Simulation summary

CHGNet 0.3.0 (machine-learned potential) run on CsKRuF6 [F-43m, cubic] finished: softest optical mode frequency at q = 0 (negative if unstable) = -37.27 cm-1
GGA-PBEsol run on HfNiSi [F-43m], at 4 GPa finished: softest optical mode frequency at q = 0 (negative if unstable) = 256.9 cm-1
GGA-PBEsol run on ordered Mg0.5Zn0.5Se [P3m1, trigonal], (0001) in-plane biaxial strain of -0.8% finished: softest optical mode frequency at q = 0 (negative if unstable) = 49.18 cm-1
TPSS run on LaBi3 [Pm-3m] finished: softest optical mode frequency at q = 0 (negative if unstable) = 73.55 cm-1
LDA run on CsCl-type YRh, uniaxial strain ∥ [001]: -0.75% finished: softest optical mode frequency at q = 0 (negative if unstable) = 149.2 cm-1
GGA-PBEsol run on rock-salt strontium monotelluride [Fm-3m, cubic], (001) in-plane biaxial strain of +1.6% finished: softest optical mode frequency at q = 0 (negative if unstable) = 105.9 cm-1
LDA run on zirconium mononitride [P63/mmc, hexagonal], (0001) in-plane biaxial strain of +1.5% finished: softest optical mode frequency at q = 0 (negative if unstable) = 179.8 cm-1
PET-OMat-S (machine-learned potential) run on ordered Sn0.5Ge0.25Si0.25 [P3m1, trigonal], under 3 GPa finished: softest optical mode frequency at q = 0 (negative if unstable) = 36.80 cm-1